## beta-N4Si3, neutral Li interstitial, 42-atom cell, Si-rich
SCAN results
remark: doubtful: it includes the strain energy of another functional's geometry
defect formation enthalpy ΔHf: 2.6 eV

## SiGe [Ama2], neutral Ge vacancy (next to 1 Ge and 3 Si), 32-atom cell, Ge-rich
AM05 results
remark: doubtful: it includes the strain energy of another functional's geometry
defect formation enthalpy ΔHf: 2.6 eV

## Se4TaW, neutral vacancy on the Se sublattice (next to 1 Ta and 2 W) in a sheet, 36-atom cell, from the pure elements
vdW-DF results
remark: doubtful: it includes the strain energy of another functional's geometry
defect formation enthalpy ΔHf: 2.3 eV

## BiPd [P6_3/mmc], neutral interstitial Pd, 32-atom cell, Pd-rich
PET-OMAD-S (machine-learned potential) results
defect formation enthalpy ΔHf: 0.1 eV